Computed values

Task: estimate the DFT-LDA result for O3PbZr (space group Amm2, no. 38).
Answer: formation energy -2.87 eV/atom

Task: estimate the DFT (PBE) result for Sn4S4SeTe3 (space group Pm) (remark: doubtful: it includes the strain energy of another functional's geometry).
Answer: formation energy -0.12 eV/atom

Q: What does DFT-LDA give for CdF4Sn (space group R-3m, no. 166)?
A: The formation energy is -2.29 eV/atom.

Task: estimate the SevenNet-l3i5 (machine-learned potential) result for GeO6Si2 (space group C222, no. 21).
Answer: formation energy -2.37 eV/atom